DFT results

1. a-InGaZnO (In:Ga:Zn = 1:4:1), O atom (of a hydroxyl; neighbours Ga at 1.92 Å (which has 5 O), Ga at 2.02 Å (4 O); H at 0.969 Å; 0.97 Å from the defect) at interstitial H (charge -1; as a hydroxyl; nearest metals Ga at 2.4 Å, Ga at 2.5 Å, Ga at 2.9 Å, In at 3.1 Å and Ga at 3.3 Å): LAK on r²SCAN geometries (remark: such values missed their lab check; a learned potential made the glass; metals trap two of the electrons, and in HSE06 such forms are almost never as stable as charge +1) quadrupole coupling C_Q of ¹⁷O -7.13 MHz, field-gradient asymmetry η 0.71
2. amorphous In-Ga-Zn oxide (In:Ga:Zn = 3:1:2), O atom (bonded to 3 In and 1 Zn; 3.45 Å from the defect) at interstitial H (charge +1; as a hydroxyl; nearest metals Zn at 2.4 Å, In at 2.5 Å, Ga at 2.6 Å, Ga at 2.9 Å and In at 2.9 Å): HSE06 on r²SCAN geometries (remark: such values missed their lab check; a learned potential made the glass; includes a lasting rearrangement of the glass) quadrupole coupling C_Q of ¹⁷O -2.76 MHz
3. a-InGaZnO (In:Ga:Zn = 3:1:1), O atom (bonded to 1 In and 2 Ga; 3.15 Å from the defect) at interstitial H (charge -1; as a hydroxyl; nearest metals In at 2.6 Å, In at 2.6 Å, In at 3.2 Å, Ga at 3.3 Å and Zn at 3.7 Å): HSE06 on r²SCAN geometries (remark: such values missed their lab check; a learned potential made the glass; metals trap two of the electrons, and in HSE06 such forms are almost never as stable as charge +1) quadrupole coupling C_Q of ¹⁷O 4.84 MHz
4. a-InGaZnO4 at a low density of 5.24 g/cm³, O atom (bonded to 2 In, 1 Ga and 1 Zn at 1.94 to 2.28 Å), defect-free quenched configuration #2: r2SCAN meta-GGA (remark: such values missed their lab check; a learned potential made the glass) quadrupole coupling C_Q of ¹⁷O 2.53 MHz, field-gradient asymmetry η 0.28
5. amorphous InZnO_x (In/Zn = 5/1), O atom (bonded to 4 In; 2.63 Å from the defect) at interstitial H (charge -1; as a hydroxyl; nearest metals In at 2.4 Å, In at 2.6 Å, In at 2.6 Å, In at 2.9 Å and In at 3.0 Å): LAK on r²SCAN geometries (remark: such values missed their lab check; a learned potential made the glass; it may ionize in a larger cell; metals trap two of the electrons, and in HSE06 such forms are almost never as stable as charge +1; includes a lasting rearrangement of the glass) quadrupole coupling C_Q of ¹⁷O -2.45 MHz
6. amorphous InZnO_x (In/Zn = 1/2), O atom (bonded to 1 In and 2 Zn at 1.91 to 2.07 Å), defect-free quenched configuration #1: r²SCAN with semicore states (remark: such values missed their lab check; a learned potential made the glass) quadrupole coupling C_Q of ¹⁷O 3.74 MHz
7. amorphous InZnO_x (In/Zn = 1/1), O atom (bonded to 3 In and 1 Zn; 3.57 Å from the defect) at an O vacancy (charge +2; the missing O was bonded to 3 In and 2 Zn; nearest metals In at 2.0 Å, In at 2.4 Å, Zn at 2.5 Å, Zn at 2.7 Å and In at 2.7 Å): r2SCAN meta-GGA (remark: such values missed their lab check; a learned potential made the glass) quadrupole coupling C_Q of ¹⁷O -2.05 MHz, field-gradient asymmetry η 0.17
8. a-InGaZnO (In:Ga:Zn = 2:1:1), O atom (bonded to 3 In and 1 Ga; 2.83 Å from the defect) at an O vacancy holding two H (charge 0; as two H on metals; the missing O was bonded to 3 In and 1 Zn; nearest metals In at 2.0 Å, In at 2.2 Å, In at 2.3 Å, Zn at 3.1 Å and Ga at 3.6 Å): HSE06 on r²SCAN geometries (remark: such values missed their lab check; a learned potential made the glass) quadrupole coupling C_Q of ¹⁷O -1.98 MHz
9. amorphous In2O3, O atom (bonded to 4 In; 3.03 Å from the defect) at an O vacancy (charge 0; the missing O was bonded to 3 In; nearest metals In at 1.5 Å, In at 1.8 Å, In at 3.0 Å, In at 3.6 Å and In at 3.7 Å): LAK on r²SCAN geometries (remark: such values missed their lab check; a learned potential made the glass) quadrupole coupling C_Q of ¹⁷O 1.81 MHz
10. amorphous InGaO_x (In/Ga = 3/1), O atom (bonded to 2 In and 1 Ga; 2.66 Å from the defect) at an O vacancy holding one H (charge +1; as H on metal; the missing O was bonded to 2 In and 2 Ga; nearest metals Ga at 2.0 Å, In at 2.1 Å, Ga at 2.3 Å, In at 2.7 Å and Ga at 3.3 Å): LAK on r²SCAN geometries (remark: such values missed their lab check; a learned potential made the glass) quadrupole coupling C_Q of ¹⁷O 4.03 MHz
11. amorphous InGaO_x (In/Ga = 2/1), O atom (bonded to 2 In and 2 Ga; 3.63 Å from the defect) at an O vacancy holding two H (charge +2; as one H on metal and a hydroxyl; the missing O was bonded to 3 In and 1 Ga; nearest metals In at 2.1 Å, Ga at 2.1 Å, In at 2.4 Å, In at 2.6 Å and In at 3.3 Å): r2SCAN meta-GGA (remark: such values missed their lab check; a learned potential made the glass) quadrupole coupling C_Q of ¹⁷O 2.72 MHz, field-gradient asymmetry η 0.10
12. a-InGaZnO (In:Ga:Zn = 1:3:2), O atom (bonded to 2 Ga and 1 Zn at 1.85 to 1.88 Å), defect-free quenched configuration #2: r2SCAN meta-GGA (remark: such values missed their lab check; a learned potential made the glass) quadrupole coupling C_Q of ¹⁷O 5.27 MHz, field-gradient asymmetry η 0.70
13. a-InGaZnO (In:Ga:Zn = 5:1:6), O atom (bonded to 4 In; 2.96 Å from the defect) at interstitial H (charge -1; as H on metal; nearest metals In at 2.1 Å, In at 2.2 Å, In at 2.2 Å, In at 2.9 Å and Zn at 2.9 Å): HSE06 on r²SCAN geometries (remark: such values missed their lab check; a learned potential made the glass; usually not the lowest form at this charge) quadrupole coupling C_Q of ¹⁷O 4.08 MHz
14. a-InGaZnO (In:Ga:Zn = 2:2:1), O atom (bonded to 1 In, 1 Ga and 2 Zn; 2.73 Å from the defect) at interstitial H (charge +1; as a hydroxyl; nearest metals Ga at 2.4 Å, Ga at 2.4 Å, In at 2.9 Å, In at 3.1 Å and Ga at 3.1 Å): HSE06 on r²SCAN geometries (remark: such values missed their lab check; a learned potential made the glass) quadrupole coupling C_Q of ¹⁷O 3.44 MHz
15. a-InGaZnO (In:Ga:Zn = 1:2:1), O atom (bonded to 2 In and 1 Ga at 1.83 to 2.14 Å), defect-free quenched configuration #4: HSE06 on r²SCAN geometries (remark: such values missed their lab check; a learned potential made the glass) quadrupole coupling C_Q of ¹⁷O 6.34 MHz
16. a-InGaZnO (In:Ga:Zn = 2:1:2), O atom (bonded to 2 In and 2 Zn; 3.11 Å from the defect) at an O vacancy (charge 0; the missing O was bonded to 2 In and 2 Zn; nearest metals Zn at 1.8 Å, In at 1.9 Å, Zn at 2.2 Å, In at 2.5 Å and In at 2.9 Å): HSE06 on r²SCAN geometries (remark: such values missed their lab check; a learned potential made the glass; it may ionize in a larger cell) quadrupole coupling C_Q of ¹⁷O -2.49 MHz
17. amorphous In-Zn oxide (In:Zn = 1:3), O atom (bonded to 2 In and 2 Zn at 2.00 to 2.29 Å), defect-free, quenched sample 3: LAK on r²SCAN geometries (remark: such values missed their lab check; a learned potential made the glass) quadrupole coupling C_Q of ¹⁷O 1.61 MHz
18. a-InGaZnO (In:Ga:Zn = 1:1:2), O atom (bonded to 1 In, 1 Ga and 2 Zn; 3.58 Å from the defect) at interstitial H (charge -1; as H on metal; nearest metals Ga at 1.7 Å, In at 1.9 Å, Zn at 2.7 Å, In at 3.1 Å and Zn at 3.2 Å): HSE06 on r²SCAN geometries (remark: such values missed their lab check; a learned potential made the glass; usually not the lowest form at this charge) quadrupole coupling C_Q of ¹⁷O 2.73 MHz
19. amorphous In-Zn oxide (In:Zn = 1:5), O atom (bonded to 1 In and 3 Zn; 3.35 Å from the defect) at an O vacancy (charge +2; the missing O was bonded to 4 Zn; nearest metals Zn at 1.9 Å, Zn at 2.3 Å, Zn at 2.3 Å, Zn at 2.6 Å and Zn at 3.1 Å): LAK on r²SCAN geometries (remark: such values missed their lab check; a learned potential made the glass) quadrupole coupling C_Q of ¹⁷O 2.11 MHz
20. a-InGaZnO (In:Ga:Zn = 4:1:1), O atom (bonded to 1 In, 2 Ga and 1 Zn; 3.60 Å from the defect) at an O vacancy holding one H (charge +1; as H on metal; the missing O was bonded to 2 In and 1 Ga; nearest metals In at 2.0 Å, In at 2.2 Å, Ga at 2.9 Å, In at 3.3 Å and In at 3.9 Å): r2SCAN meta-GGA (remark: such values missed their lab check; a learned potential made the glass; includes a lasting rearrangement of the glass) quadrupole coupling C_Q of ¹⁷O 4.63 MHz, field-gradient asymmetry η 0.36
21. amorphous-phase Ga2O3, O atom (bonded to 3 Ga at 1.85 to 2.06 Å), defect-free quenched configuration #1: r2SCAN meta-GGA (remark: such values missed their lab check; a learned potential made the glass) quadrupole coupling C_Q of ¹⁷O 5.21 MHz, field-gradient asymmetry η 0.45
22. amorphous GaZnO_x (Ga/Zn = 1/1), O atom (bonded to 1 Ga and 3 Zn; 3.51 Å from the defect) at an O vacancy holding one H (charge -1; as H on metal; the missing O was bonded to 2 Ga and 1 Zn; nearest metals Ga at 1.9 Å, Zn at 1.9 Å, Ga at 2.4 Å, Zn at 3.2 Å and Ga at 3.3 Å): HSE06 on r²SCAN geometries (remark: such values missed their lab check; a learned potential made the glass; metals trap two of the electrons, and in HSE06 such forms are almost never as stable as charge +1) quadrupole coupling C_Q of ¹⁷O -2.23 MHz
23. a-InGaZnO (In:Ga:Zn = 10:1:1), O atom (bonded to 2 In and 1 Ga at 1.88 to 2.07 Å), defect-free quenched configuration #4: HSE06 on r²SCAN geometries (remark: such values missed their lab check; a learned potential made the glass) quadrupole coupling C_Q of ¹⁷O 6.51 MHz